First-principles data

[PBEsol] Ti₃Te (space group P6₃/mmc): density of states within about 0.2 eV of the Fermi level = 1.303 states/eV per atom, energy relative to the Pm-3n structure = 85.69 meV/atom
[r2SCAN] VNiC (space group P-62m), on the lattice of TiNiC: density of states within about 0.2 eV of the Fermi level = 0.577 states/eV per atom, spin polarisation near the Fermi level = 40.64 %, largest spin moment on one atom = 0.572 μB
[r2SCAN] Au2CuSn (space group R3m), -1% biaxial strain in the (10-10) plane: density of states within about 0.2 eV of the Fermi level = 0.327 states/eV per atom, mean Fermi velocity = 10.16 10⁵ m/s, mean in-plane stress, positive in tension = -0.495 GPa
[MS-PBEl] ZrNiCuAl (space group F-43m), +1.5% biaxial strain in the (001) plane: density of states within about 0.2 eV of the Fermi level = 0.452 states/eV per atom, mean Fermi velocity = 3.810 10⁵ m/s, energy relative to the unstrained cell = 3.110 meV/atom, mean in-plane stress, positive in tension = 2.617 GPa